Computed values

DD-PBE0 on HSE06 geometries run on 2H-aluminium nitride, osmium substitutional on aluminum, charge -1, spin 1, about C3v symmetry, nucleus: N with 4 Al at 1.88 to 1.90 Å, 3.61 Å from the atom with the most spin, mean of 3 alike finished: isotropic ¹⁴N hyperfine coupling a = 1.16 MHz, axial ¹⁴N hyperfine coupling b (A∥ = a + 2b) = 0.24 MHz, quadrupole coupling eQVzz/h of ¹⁴N = -0.11 MHz, net spin on the atom (in its Voronoi cell) = 0.011 electrons